[hybrid DFT (HSE06)] tetragonal P42/nmc Hf0.5Zr0.5O2 with Fe substituting 6.25% of the cation sites and charge-compensating vacancies on 1.56% of the O sites, stress-free, one quasi-random Hf15Zr15Fe2O63 cell (remark: not checked against measurements; the tetragonal cell is distorted, and is tetragonal only on average; the cell is held, and may deform if free): tr(ε∞)/3 = 4.56
[r2SCAN+rVV10] tetragonal P42/nmc Hf0.5Zr0.5O2 with Ba substituting 3.12% of the cation sites and charge-compensating vacancies on 1.56% of the O sites, clamped to the polar phase's (001) plane at -3% biaxial strain, in its own lowest orientation, one quasi-random Zr16Hf15BaO63 cell (remark: not checked against measurements; the tetragonal cell is distorted, and is tetragonal only on average): tr(ε∞)/3 = 4.87
[DFT (LDA)] monoclinic (P21/c) HfO2 with La on 12.5% of the cation sites and compensating vacancies on 3.12% of the O sites, with the dopants clustered on neighbouring sites, stress-free, Hf28La4O62 cell (remark: not checked against measurements): tr(ε∞)/3 = 4.93
[DFT (LDA)] vacancy-compensated P42/nmc ZrO2 with 12.5 cation% La and 3.12% of the O sites empty (dopants filling adjacent cation layers in sequence, layer normal along c of the polar phase), stress-free, Zr28La4O62 cell (remark: not checked against measurements; the tetragonal cell is distorted, and is tetragonal only on average): tr(ε∞)/3 = 5.43
[r2SCAN+rVV10] tetragonal (P42/nmc) HfO2 with Al on 12.5% of the cation sites and compensating vacancies on 3.12% of the O sites, with the dopants filling adjacent cation planes in turn, normal to the polar phase's b axis, stress-free, Hf28Al4O62 cell (remark: not checked against measurements; the tetragonal cell is distorted, and is tetragonal only on average): tr(ε∞)/3 = 4.56
[DFT (r2SCAN)] Hf0.5Zr0.5O2:Sr (Pca2₁, 6.25% cation-site substitution, 3.12% of O sites vacant for charge balance), stress-free, one quasi-random Hf15Zr15Sr2O62 cell (remark: not checked against measurements): tr(ε∞)/3 = 4.75
[r2SCAN+rVV10] gallium- and scandium-doped Pca2_1 ZrO2 with the two dopants on 6.25% and 6.25% of the cation sites respectively and 3.12% of the O sites vacant for charge compensation, stress-free, one quasi-random Zr28Ga2Sc2O62 cell (remark: not checked against measurements; the polar phase is strongly distorted): tr(ε∞)/3 = 4.91
[hybrid DFT (HSE06)] polar orthorhombic (Pca21) HfO2 with Al on 3.12% of the cation sites and Nb on 3.12% of the cation sites, stress-free, one quasi-random Hf30AlNbO64 cell (remark: not checked against measurements): tr(ε∞)/3 = 4.44
[DFT-PBEsol] tetragonal P42/nmc HfO2 co-doped with La on 6.25% of cation sites and F on 3.12% of anion sites, stress-free, one quasi-random Hf30La2O62F2 cell (remark: not checked against measurements; the tetragonal cell is distorted, and is tetragonal only on average): tr(ε∞)/3 = 5.01
[DFT (LDA)] Hf0.5Zr0.5O2:Dy (Pca2₁, 18.8% cation-site substitution, 4.69% of O sites vacant for charge balance), stress-free, one quasi-random Hf13Zr13Dy6O61 cell (remark: not checked against measurements; the polar phase is strongly distorted; a more distorted form of the stress-free polar phase is lower): tr(ε∞)/3 = 5.10
[DFT (LDA)] tetragonal (P42/nmc) Hf0.5Zr0.5O2 with Fe on 12.5% of the cation sites and compensating vacancies on 3.12% of the O sites, stress-free, one quasi-random Hf14Zr14Fe4O62 cell (remark: not checked against measurements; the tetragonal cell is distorted, and is tetragonal only on average; the gap is narrow, which makes responses unsure): tr(ε∞)/3 = 5.67
[DFT-PBEsol] tetragonal P42/nmc ZrO2 with Er substituting 12.5% of the cation sites and charge-compensating vacancies on 3.12% of the O sites, stress-free, one quasi-random Zr28Er4O62 cell (remark: not checked against measurements): tr(ε∞)/3 = 5.41